Calculated properties

tetragonal P2Ru4Y in P4_2/mnm, #136, Os-on-Ru substitution, 1 in 16 by PBEsol → ΔE_sub 0.42 eV
Cd2Zn2S3Se in Fmm2, As substituting for S (site 2 of 2), 1 in 12 by r2SCAN+D3(BJ)-ATM → calculated widest band gap in the vicinity of the Fermi level 0.601 eV, calculated HOMO-LUMO gap 0.364 eV
tetragonal MgPt3 in I4/mmm, #139, neutral Pt on the Mg site, 32-atom cell by HSE06 → mean density of states in a window of roughly ±0.4 eV centred on E_F 0.556 states/eV per atom
tetragonal Al4ScY5 in P4/mmm, #123 by r2SCAN → unit-cell parameter a 3.619 Å, c 18.76 Å, calculated density 4.037 g/cm³, average nearest-neighbor distance 3.148 Å, shortest nearest-neighbor distance 3.121 Å
TaTe5 in Cmcm, sheet, 1 layer by PET-OMat-S (machine-learned potential) (remark: doubtful: it includes the strain energy of another functional's geometry) → E_f -0.18 eV atom⁻¹
InGa2AlSb4 in I-42m, B substituting for Al, 1 in 5 by r2SCAN → calculated widest band gap in the vicinity of the Fermi level 0.500 eV, calculated HOMO-LUMO gap 0.500 eV
(010) orthorhombic B4Fe3 surface in Immm, #71, 7.4 Å film by r2SCAN (remark: doubtful: it includes the strain energy of another functional's geometry) → surface energy γ 2.71 J m-2
La6SnO12 in R-3 by N12 → mean density of states in a window of roughly ±0.4 eV centred on E_F 1.074 states/eV per atom
(100) tetragonal AsCa2H surface in P4/nmm, #129, 6.5 Å film by SevenNet-l3i5 (machine-learned potential) → surface energy γ 0.52 J m-2
tetragonal AuLaN in P4/nmm, #129, neutral N-site vacancy, 24-atom cell by AM05 → mean density of states in a window of roughly ±0.4 eV centred on E_F 0.307 states/eV per atom
Ta3WS6Te2 in P1, neutral S vacancy (site 4 of 6), 24-atom cell by rVV10 → average outward breathing displacement of the defect's nearest neighbours -0.148 Å, greatest distance moved by any host atom 0.183 Å
Pt2Si3 in P63/mmc, Fe substituting for Si (6-fold site), 16.7% Fe by r2SCAN → mean density of states in a window of roughly ±0.4 eV centred on E_F 0.340 states/eV per atom, near-E_F spin polarization 3.99 %, net magnetic moment of the simulation cell (spin only) 3.137 Bohr magnetons, max. atomic spin moment m_s 3.330 Bohr magnetons
AgAuPdSn in F-43m, (110) surface, 13.8 Å film by r2SCAN+rVV10 (remark: doubtful: the cells may differ in a second way, such as a distortion that only some of them made, so their differences needn't come from the stated change) → surface energy γ 1.02 J m-2
(110) orthorhombic CaGa3Ru2 surface in Cmcm, #63, 12.1 Å film by r2SCAN → electron work function 3.84 eV
tetragonal LaPt3Sn in P4mm, #99, neutral La-site vacancy, 30-atom cell by r2SCAN → mean density of states in a window of roughly ±0.4 eV centred on E_F 0.392 states/eV per atom
tetragonal AlBiO6Sr2 in I4/m, #87 by EV93 (remark: doubtful) → direction-averaged hole mass m_h (harmonic mean) 1.306 m_e
hexagonal Ge3Sc5 in P6_3/mcm, #193, Sn-on-Ge substitution, 1 in 12 by HSE06 → mean density of states in a window of roughly ±0.4 eV centred on E_F 0.423 states/eV per atom
(100) monoclinic CdCl4K2 surface in C2/m, #12, 11.5 Å film by HISS → conduction band minimum below the vacuum level 1.85 eV
rhombohedral Mo3N6NbTi2 in R3, #146 by r2SCAN → unit-cell parameter a 4.960 Å, c 16.87 Å
(110) orthorhombic cobalt chromate surface in Cmcm, #63, 8.9 Å film by HSE06 → max. atomic spin moment m_s 2.717 Bohr magnetons
(0001) hexagonal Sn2Ta surface in P6_222, #180, 7.4 Å film by r2SCAN → surface energy γ 1.35 J m-2
monoclinic MnS4Sc2 in C2/m, #12, Cu-on-Mn substitution, 1 in 4 by r2SCAN+rVV10 → net magnetic moment of the simulation cell (spin only) 4.051 Bohr magnetons, max. atomic spin moment m_s 4.345 Bohr magnetons
triclinic CaLa2O2RhS4 in P-1, #2 by SevenNet-0 (machine-learned potential) → Voigt–Reuss–Hill shear modulus 23.38 GPa, Hill Young's modulus E_H 62.46 GPa, highest Γ-point phonon frequency of the simulation cell 414.7 1/cm, Hill-averaged Poisson ratio 0.336, longitudinal sound speed in the polycrystalline material 4.377 km s⁻¹, v_t (polycrystal) 2.177 km s⁻¹
In3Al2P2As3 in Imm2 by r2SCAN → calculated minimum direct band gap 1.170 eV
(010) monoclinic BiLa6Se5 surface in C2/m, #12, 19.5 Å film by r2SCAN → surface energy γ 0.92 J m-2
trigonal CdCl6KSb in P312, #149 by r2SCAN → unit-cell parameter a 6.884 Å, c 6.789 Å, calculated density 2.896 g/cm³, average nearest-neighbor distance 2.703 Å, shortest nearest-neighbor distance 2.643 Å
(100) orthorhombic FeNiTi4 surface in Cmmm, #65, 8.4 Å film by r2SCAN-L → calculated VBM–CBM gap 0.00 eV
La2CoAlO6 in R-3, Zn substituting for Co, 1 in 4 by PBEsol+SOC → net magnetic moment of the simulation cell (spin only) 0.962 Bohr magnetons, max. atomic spin moment m_s 0.259 Bohr magnetons, magnitude of the largest atomic orbital magnetic moment 0.042 Bohr magnetons
(010) monoclinic Au4Bi3Sn2 surface in C2/m, #12, 6.3 Å film by PET-OMat-S (machine-learned potential) → surface energy γ 0.44 J m-2
Ir2Co4Pt in Imm2, (100) surface, 5.2 Å film by LDA (remark: doubtful: it includes the strain energy of another functional's geometry) → surface energy γ 3.39 J m-2
ZrHf4Co in P4/mmm by HSE06 → calculated VBM–CBM gap 0.00 eV
monoclinic Au6Pd5 in C2/m, #12 by r2SCAN → unit-cell parameter a 8.113 Å, b-axis lattice constant 10.56 Å, c 4.732 Å